Computed values

We ran r²SCAN on orthorhombic AuCuLa₂ (Pmn2₁) and found that its C44 is 9.5 GPa, its C55 is 20.6 GPa and its C66 is 19.9 GPa. When orthorhombic TaLi₂O₃ (Fddd) is calculated with r²SCAN, the C11 is 222 GPa, the C12 is 86.6 GPa, the C13 is 57.0 GPa, the C22 is 144 GPa, the C23 is 90.7 GPa and the C33 is 286 GPa. We ran r²SCAN on tetragonal Ni₅Ce₂C₃ (P4/mbm) and found that its C11 is 289 GPa, its C12 is 145 GPa, its C13 is 82.0 GPa, its C33 is 205 GPa, its C44 is 33.6 GPa and its C66 is 70.7 GPa. We ran r²SCAN on monoclinic Rh₅Dy₈C₁₂ (C2/m) and found that its C44 is 61.1 GPa, its C55 is 78.5 GPa, its C66 is 54.4 GPa, its C15 is -28.5 GPa, its C25 is 8.2 GPa and its C35 is -34.1 GPa. We ran r²SCAN on orthorhombic HfAg₂CaF₈ (Pmmm) and found that its C11 is 153 GPa, its C12 is 51.1 GPa, its C13 is 62.8 GPa, its C22 is 120 GPa, its C23 is 50.1 GPa and its C33 is 115 GPa. When tetragonal Sn₅AuAs₄ (I4/mmm) is calculated with r²SCAN, the C11 is 119 GPa, the C12 is 65.9 GPa, the C13 is 29.7 GPa, the C33 is 149 GPa, the C44 is 18.9 GPa and the C66 is 61.6 GPa. We ran r²SCAN on tetragonal Ag₂IrMg₂ (I4/mmm) and found that its C11 is 149 GPa, its C12 is 86.6 GPa, its C13 is 81.5 GPa, its C33 is 114 GPa, its C44 is 65.7 GPa and its C66 is 70.8 GPa. We ran r²SCAN on monoclinic NpSrLi₂F₈ (C2) and found that its C11 is 91.0 GPa, its C12 is 51.6 GPa, its C13 is 48.4 GPa, its C22 is 132 GPa, its C23 is 57.6 GPa and its C33 is 99.3 GPa. We ran r²SCAN on cubic GaRhCoNb (F4̄3m) and found that its C11 is 260 GPa, its C12 is 183 GPa and its C44 is 117 GPa. We ran r²SCAN on triclinic PdSr₈Ba₂ (P1̄) and found that its C44 is 6.5 GPa, its C55 is 7.5 GPa, its C66 is 5.0 GPa, its C14 is 0.1 GPa, its C15 is -0.3 GPa and its C16 is -3.2 GPa. When Au2CuAl (Fm-3m) is calculated with r²SCAN, the C11 is 163 GPa, the C12 is 150 GPa and the C44 is 69.1 GPa. We ran r²SCAN on tetragonal Cu₂Pt₃Rh (P4/mmm) and found that its C11 is 373 GPa, its C12 is 133 GPa, its C13 is 192 GPa, its C33 is 270 GPa, its C44 is 109 GPa and its C66 is 66.4 GPa. We ran r²SCAN on Ba4Au3Br (Cmmm) and found that its C44 is 8.6 GPa, its C55 is 21.5 GPa and its C66 is 8.0 GPa. When rhombohedral TiAl₃Mg₂S₈ (R3̄m) is calculated with r²SCAN, the C11 is 146 GPa, the C12 is 57.8 GPa, the C13 is 52.7 GPa, the C33 is 151 GPa, the C44 is 24.9 GPa and the C14 is 15.4 GPa. When Rb2Sn(OH)6 (R-3) is calculated with r²SCAN, the C15 is -2.3 GPa. We ran r²SCAN on monoclinic In₇Au₄Sr₃ (C2/m) and found that its C46 is -0.2 GPa. We ran r2SCAN+U on triclinic Mo₄Y₃LaO₁₄ (P1̄) and found that its C44 is 89.6 GPa, its C55 is 86.2 GPa, its C66 is 95.3 GPa, its C14 is -4.5 GPa, its C15 is -6.2 GPa and its C16 is -1.4 GPa. When Li4Sr3Ge2N6 (C2/m) is calculated with r²SCAN, the C44 is 52.8 GPa, the C55 is 72.7 GPa, the C66 is 71.9 GPa, the C15 is -4.6 GPa, the C25 is -5.4 GPa and the C35 is -16.1 GPa. When triclinic Rb₂In₂B₂P₄O₁₈H₂ (P1̄) is calculated with r²SCAN, the C45 is -1.7 GPa, the C46 is -6.2 GPa and the C56 is -3.7 GPa. When cubic antiperovskite SnCa₃N is calculated with r²SCAN, the C11 is 96.5 GPa, the C12 is 38.7 GPa and the C44 is 47.5 GPa. When Tb3Pt2Ga9 (Immm) is calculated with r²SCAN, the C44 is 73.9 GPa, the C55 is 84.0 GPa and the C66 is 41.7 GPa. We ran r²SCAN on rhombohedral Zn₃TlCs₂F₁₂ (R3̄m) and found that its C11 is 97.5 GPa, its C12 is 41.8 GPa, its C13 is 31.8 GPa, its C33 is 63.9 GPa, its C44 is 23.5 GPa and its C14 is 1.3 GPa. We ran r²SCAN on Ba2V2Te2O11 (P21/m) and found that its C11 is 72.3 GPa, its C12 is 24.0 GPa, its C13 is 21.9 GPa, its C22 is 104 GPa, its C23 is 33.8 GPa and its C33 is 83.4 GPa. We ran r²SCAN on orthorhombic Cu₂RhZr₃ (Cmmm) and found that its C11 is 186 GPa, its C12 is 101 GPa, its C13 is 128 GPa, its C22 is 184 GPa, its C23 is 122 GPa and its C33 is 186 GPa. We ran r²SCAN on rhombohedral Cm₆TeO₁₂ (R3̄) and found that its C15 is -1.2 GPa. We ran r²SCAN on tetragonal Pt₂CaSi₂ (P4/nmm) (remark: elastically unstable) and found that its C11 is 202 GPa, its C12 is 75.5 GPa, its C13 is 124 GPa, its C33 is 217 GPa, its C44 is 59.1 GPa and its C66 is -1.2 GPa. When monoclinic V₂HfO₆ (Cm) is calculated with r2SCAN+U, the C44 is 90.9 GPa, the C55 is 96.7 GPa, the C66 is 48.2 GPa, the C15 is 2.9 GPa, the C25 is -24.2 GPa and the C35 is -46.5 GPa. When cubic InRuCoHf (F4̄3m) is calculated with r²SCAN, the C11 is 269 GPa, the C12 is 107 GPa and the C44 is 103 GPa. When pyrochlore bismuth ruthenate is calculated with r²SCAN, the C11 is 298 GPa, the C12 is 134 GPa and the C44 is 89.9 GPa. We ran r2SCAN+rVV10 on triclinic C₁₆H₂₀Cu₂MgN₂O₂₂ (P1̄) and found that its C44 is 18.8 GPa, its C55 is 14.3 GPa, its C66 is 11.6 GPa, its C14 is -1.1 GPa, its C15 is 1.2 GPa and its C16 is 7.5 GPa. We ran r²SCAN on monoclinic MoW₃V₂ (C2/m) and found that its C46 is -1.4 GPa. We ran r²SCAN on tetragonal Al₅Mn₂V (I4/mmm) and found that its C11 is 205 GPa, its C12 is 66.0 GPa, its C13 is 59.3 GPa, its C33 is 199 GPa, its C44 is 113 GPa and its C66 is 126 GPa.